Simulation summary

## Mg₃Se₂S [Cmc2₁, #36]
HSE06 results
electronic permittivity: 4.05
lowest optical vibration at Γ: 67 cm⁻¹
highest vibration at Γ, with the longitudinal shift: 389 cm⁻¹

## Nb2InB [P63/mmc]
r2SCAN results
spin polarisation of the current, negative for the minority spin: 0.00 %
lowest plasma frequency of any direction: 3.00 eV
highest plasma frequency of any direction: 3.03 eV
resistivity times mean free path: 28.4 10⁻¹⁶ Ω m²
resistivity times mean free path, along the best axis: 28.1 10⁻¹⁶ Ω m²
resistivity times mean free path, along the worst axis: 29.0 10⁻¹⁶ Ω m²

## Pt₃Te₂ [R32, #155]
G₀W₀@r2SCAN results
lifetime of electrons at 2 eV by G0W0: 10.1 fs
inelastic mean free path of electrons at 2 eV by G0W0: 4.8 nm
inelastic mean free path of electrons at 5 eV by G0W0: 1.4 nm
lifetime of holes at 2 eV by G0W0: 11.0 fs
inelastic mean free path of holes at 2 eV by G0W0: 2.4 nm

## hexagonal gadolinium indate
HSE06, on the structure from r2SCAN, of the electrons alone, at long wavelengths results
birefringence: 0.022
refractive index: 1.974

## BaLa2ZnO5 [I4/mcm]
r2SCAN results
lattice thermal conductivity in r2SCAN at 300 K in the best direction: 2.77 W/(m K)

## (0001) NiRu₃ surface [P6₃/mmc, #194], non-spin-polarized
r2SCAN results
surface energy: 2.53 J/m²

## Hf₃ZnO [Cmcm, #63]
r2SCAN results
density: 12.72 g/cm³
energy above competing phases: 30 meV/atom
cohesive energy: 5.97 eV/atom
states at Fermi level: 0.50 per eV per atom

## dysprosium aluminate (DyAlO₃) [Pnma, #62]
full matrix elements in PBEsol, on HSE06's bands results
electron mobility from full matrix elements: 7 cm²/(V s)
hole mobility from full matrix elements: 8 cm²/(V s)

## Sc8ZrN6 [R-3], (0001) surface
r2SCAN results
work function: 4.52 eV

## Mg₂Ni₃Zn [R3̄m, #166]
r2SCAN, from the optical spectrum results
plasma energy of the free electrons: 4.55 eV

## NbMo₇ [Fm3̄m, #225]
r2SCAN results
volume: 16.1 Å³ per atom

## K₂CdSnO₄ [C2, #5]
r2SCAN results
static permittivity: 9.5

## Pd3Te2 [Cmcm], (131) surface
r2SCAN results
surface energy: 0.58 J/m²

## Y₅BS₄ [I4/m, #87]
LDA results
reflectance at 58.4 nm by TDDFT: 2.58 %
reflectance at 30.4 nm by TDDFT: 1.64 %
depth of absorption at 58.4 nm by TDDFT: 28.2 nm
depth of absorption at 30.4 nm by TDDFT: 17.2 nm

## ordered Cd₀.₂₅Zn₀.₇₅S [P4̄3m, #215]
r2SCAN+rVV10 results
density: 4.39 g/cm³
energy above competing phases: 17 meV/atom
cohesive energy: 3.23 eV/atom

## MgPd2Si [Cmcm]
r2SCAN results
volume: 15.3 Å³ per atom

## Zn₃Sn₂O₇ [Cmc2₁, #36]
r2SCAN results
shear modulus: 79 GPa
Young's modulus: 208 GPa

## (310) Tm₄ZrN₅ surface [I4/m, #87]
r2SCAN results
surface energy: 1.37 J/m²

## (110) Ba₃LaAu₄ surface [P4/mmm, #123]
r2SCAN results
work function: 2.39 eV

## α-manganese arsenide [P6₃/mmc, #194]
r2SCAN+DMFT at 600 K with a fixed double counting results
resistivity's change with a tenth of the assumed scattering rate: 2 %
paramagnet's power factor at 600 K by DMFT: 0.2 μW/(cm K²)
electrons' thermal conductivity at 600 K by DMFT: 7.97 W/(m K)

## Ruddlesden–Popper Sr3V2O7 [I4/mmm], gap: own, wavelength: 365, period: 100, width: 30, height: 150
Meep, on r2SCAN+U results
wire-grid extinction ratio at 365 nm: 14.7 dB
wire-grid transmittance at 365 nm: 71 %

## Rb₂Hg₃Sn₂S₈ [P2₁/c, #14]
r2SCAN+rVV10 results
net moment: 0.00 μB per atom

## LiMgAlMo₃O₁₂ [Pna2₁, #33]
HSE06 results
computed least direct gap: 5.51 eV
computed band gap with spin-orbit coupling: 5.47 eV
density: 3.27 g/cm³
energy above competing phases: 8 meV/atom

## CdAlSbTe [R3m, #160]
HSEsol results
volume: 31.1 Å³ per atom